DFT results

Within rev-vdW-DF2, In substituting for Ga in Mg2Ir5GaB2 (P4/mbm) (1 in 4) (remark: doubtful: it includes the strain energy of another functional's geometry) is found to have a substitution energy E$_{sub}$ of 1.4 eV. Within r2SCAN meta-GGA, Pd incorporated on the Ni sublattice in cubic AuNi$_4$Hf (F$\bar{4}$3m) (1-in-16 replacement) is found to have a substitution energy E$_{sub}$ of 0.1 eV.